According to TASK, a near-interface Ge dangling bond (back-bonds to 2 Ge, 1 O) with its Ge replaced by Sb, GeO2 on Ge(001) (at a depth of 0.8 Å in the Ge from interface 1) (remark: one site in one model; shallow levels aren't counted) has a stable charge across the gap of Ge of 0.00 e.